{"formula": "Ag2 Mg6 Rh1", "sg": "P-3m1, no. 164", "case": "neutral antisite rhodium on the silver sublattice, 36-atom cell", "xc": "PBEsol+DMFT", "largest screened d-shell local moment in the paramagnetic phase [μB]": 0.049, "maximum instantaneous local moment of a d shell [μB]": 0.933}
{"formula": "wolframite nickel tungstate", "case": "lead dopant on a nickel site, 1 in 4", "xc": "PBEsol+DMFT", "remark": "not the ground state", "largest screened d-shell local moment in the paramagnetic phase [μB]": 1.883, "maximum instantaneous local moment of a d shell [μB]": 1.918}
{"formula": "VIn15Se16", "sg": "P3m1", "xc": "PBEsol+DMFT", "largest screened d-shell local moment in the paramagnetic phase [μB]": 2.221, "maximum instantaneous local moment of a d shell [μB]": 2.529}
{"formula": "Al3 Ga3 Mn2", "sg": "C222, no. 21", "xc": "PBEsol+DMFT", "largest screened d-shell local moment in the paramagnetic phase [μB]": 2.176, "maximum instantaneous local moment of a d shell [μB]": 2.730}
{"formula": "Au1 C2 S1 V4", "sg": "P-6m2, no. 187", "xc": "PBEsol+DMFT", "largest screened d-shell local moment in the paramagnetic phase [μB]": 0.197, "maximum instantaneous local moment of a d shell [μB]": 1.806}
{"formula": "S2 Se2 Sn1 V1", "sg": "P-3m1, no. 164", "xc": "PBEsol+DMFT", "largest screened d-shell local moment in the paramagnetic phase [μB]": 0.823, "maximum instantaneous local moment of a d shell [μB]": 1.956}
{"formula": "Pt1 Ru1", "sg": "P-6m2, no. 187", "case": "(11-20) surface plane, 4.1 Å film", "xc": "PBEsol+DMFT", "largest screened d-shell local moment in the paramagnetic phase [μB]": 0.520, "maximum instantaneous local moment of a d shell [μB]": 1.696, "effective mass enhancement": 1.394}
{"formula": "Mo1 Se8 Ti2 Zr1", "case": "neutral titanium vacancy in a sheet, 24-atom cell", "xc": "PBEsol+DMFT", "largest screened d-shell local moment in the paramagnetic phase [μB]": 0.159, "maximum instantaneous local moment of a d shell [μB]": 1.783}
{"formula": "hexagonal barium titanate", "case": "chromium dopant on a titanium site (site 1 of 2), 1 in 6", "xc": "PBEsol+DMFT", "largest screened d-shell local moment in the paramagnetic phase [μB]": 1.968, "maximum instantaneous local moment of a d shell [μB]": 2.332}
{"formula": "Co2 Ni1 Pt3", "sg": "P-3m1, no. 164", "case": "(0001) surface plane, 12.9 Å film", "xc": "PBEsol+DMFT", "largest screened d-shell local moment in the paramagnetic phase [μB]": 1.707, "maximum instantaneous local moment of a d shell [μB]": 1.955}
{"formula": "Mo2 S8 V1 W1", "sg": "P-6m2, no. 187", "case": "neutral sulfur vacancy (site 4 of 4), 36-atom cell", "xc": "PBEsol+DMFT", "largest screened d-shell local moment in the paramagnetic phase [μB]": 0.626, "maximum instantaneous local moment of a d shell [μB]": 1.859}
{"formula": "A15 Mo3Pt", "xc": "PBEsol+DMFT", "largest screened d-shell local moment in the paramagnetic phase [μB]": 0.124, "maximum instantaneous local moment of a d shell [μB]": 1.779}
{"formula": "L12 TiAl3", "sg": "Pm-3m", "case": "W substituting for Ti, 25% W", "xc": "PBEsol+DMFT", "largest screened d-shell local moment in the paramagnetic phase [μB]": 0.204, "maximum instantaneous local moment of a d shell [μB]": 1.646}
{"formula": "Bi1 Rh1 Sr1", "sg": "P21/m, no. 11", "xc": "PBEsol+DMFT", "largest screened d-shell local moment in the paramagnetic phase [μB]": 0.059, "maximum instantaneous local moment of a d shell [μB]": 1.080, "effective mass enhancement": 1.087}
{"formula": "D019 MoIr3", "case": "chromium dopant on a molybdenum site, 1 in 6", "xc": "PBEsol+DMFT", "largest screened d-shell local moment in the paramagnetic phase [μB]": 0.814, "maximum instantaneous local moment of a d shell [μB]": 2.215}
{"formula": "Ti2FePt2CuAl2", "sg": "P-4m2", "case": "neutral Cu-on-Fe antisite, 32-atom cell", "xc": "PBEsol+DMFT", "largest screened d-shell local moment in the paramagnetic phase [μB]": 1.504, "maximum instantaneous local moment of a d shell [μB]": 2.072}
{"formula": "Ti2MoNi", "sg": "P4/mmm", "xc": "PBEsol+DMFT", "largest screened d-shell local moment in the paramagnetic phase [μB]": 0.113, "maximum instantaneous local moment of a d shell [μB]": 1.738, "effective mass enhancement": 1.179}
{"formula": "distrontium cuprate", "sg": "Immm, no. 71", "xc": "PBEsol+DMFT", "largest screened d-shell local moment in the paramagnetic phase [μB]": 0.138, "maximum instantaneous local moment of a d shell [μB]": 0.760}
{"formula": "C1 N4 V1 Zr4", "sg": "I4mm, no. 107", "case": "(110) surface plane, 6.8 Å film", "xc": "PBEsol+DMFT", "largest screened d-shell local moment in the paramagnetic phase [μB]": 1.494, "maximum instantaneous local moment of a d shell [μB]": 2.193}
{"formula": "Ni2AuSn2Sb2", "sg": "R-3m", "case": "(0001) surface, 8.8 Å film", "xc": "PBEsol+DMFT", "largest screened d-shell local moment in the paramagnetic phase [μB]": 0.102, "maximum instantaneous local moment of a d shell [μB]": 0.976, "effective mass enhancement": 1.207}
{"formula": "beta-zinc molybdate", "case": "bromine dopant on an oxygen site (2-fold site), 1 in 16", "xc": "PBEsol+DMFT", "largest screened d-shell local moment in the paramagnetic phase [μB]": 0.880, "maximum instantaneous local moment of a d shell [μB]": 1.666}
{"formula": "CrPt3", "sg": "P63/mmc", "xc": "PBEsol+DMFT", "largest screened d-shell local moment in the paramagnetic phase [μB]": 3.549, "maximum instantaneous local moment of a d shell [μB]": 3.792}
{"formula": "Co1 Ni5 Pd2", "sg": "R3m, no. 160", "case": "silver dopant on a nickel site (site 4 of 5), 20% Ag", "xc": "PBEsol+DMFT", "largest screened d-shell local moment in the paramagnetic phase [μB]": 1.740, "maximum instantaneous local moment of a d shell [μB]": 1.945}
{"formula": "Co1 Mn2 Si1", "sg": "I4/mmm, no. 139", "case": "neutral cobalt vacancy, 32-atom cell", "xc": "PBEsol+DMFT", "largest screened d-shell local moment in the paramagnetic phase [μB]": 2.955, "maximum instantaneous local moment of a d shell [μB]": 3.249}